compound, space group, system, theory, RPBE adsorption energy of O [eV]
Nb10C7, No. 12, (151) surface plane, RPBE, -2.228